Computed values

formula & case & method & remark & log10 of the first-order rate constant for reaction of the adsorbed species, in s⁻¹, at 250 °C \\
\hline
amorphous SiO$_{2}$ surface with an OH density of 4.1 nm⁻² & reaction Mo(cht)(CO)3 → Mo(cht)(CO)2* + CO (Mo(cht)(CO)3 = tricarbonyl(cycloheptatriene)molybdenum) at a full inhibitor layer of butylphosphonic acid (bound by BuPO3H2 + OH* → PC4H10O3* + H2O; 3.4 per nm²), 1.45 nm² cell, gas at 10 Pa & transition-state theory on optB88-vdW//r²SCAN+rVV10 & not checked against measurements; from a constrained structure, not a true saddle; one patch of a glass that a learned potential made; the slab has a lower form; with estimated vibrations & -23.8 \\